Calculated properties

Q: What does B3LYP-D4/C-PCM with 12 explicit outer waters give for [TiO(C$_{2}$H$_{6}$O$_{2}$)(H$_{2}$O)$_{3}$]²⁺(aq) (octahedral, singlet, ligand bound by 2 alcohol OH, protonated at coordinated alcohol O ×2; ligand, in any protonation state: ethylene glycol)?
A: The mean bond length from Ti to the ligand's alcohol OH is 2.312 Å, the average Ti–O distance to the oxo ligands is 1.627 Å, the average Ti–O distance to the coordinated water molecules is 2.053 Å, the no. of H-bonds donated to outer H₂O is 8 and the no. of H-bonds accepted from outer H₂O is 2.